Crystal  Case  Functional  Remark  Binding energy Eb of the silicon 2p3/2 level with respect to the vacuum level of the surface without adsorbates (calibrated to one measured line) [eV]  Si 2p3/2 chemical shift referenced to the substrate's own Si 2p3/2 line [eV]
α-cristobalite SiO2(101) with 4.9 Q³ silanols/nm²  Si atom (in C2H6ClSi; bonded to 2 C and Cl, and to O of the surface) of the adsorbed product of the step O-H* + SiMe3Cl → O-SiMe2Cl* + CH4, adsorbed at an areal density of 0.61/nm²  PBEsol ΔSCF on r²SCAN+rVV10 geometries  its lab check passed, but had no case like this; the product may have lower forms  107.71  -0.69
bare Si(100) slab with p(2×2) dimer buckling  surface Si atom (bonded to 3 Si, and to O of the adsorbate; 0.2 Å below the adsorbate-free surface's top heavy atom) beside reacted Si(OEt)4 (split into C6H15O3Si (on Si) and C2H5O (on Si)), adsorbed at an areal density of 0.85/nm²  PBEsol ΔSCF on r²SCAN+rVV10 geometries  its lab check passed, but had no case like this; other products may be lower  104.99  0.65